First-principles data

Q: What does HSE06 give for GaSi3C3N(10-1) surface (space group Pm, no. 6) (outermost layer C, subsurface Si, from the bulk band edges)?
A: The ionization energy is 6.81 eV.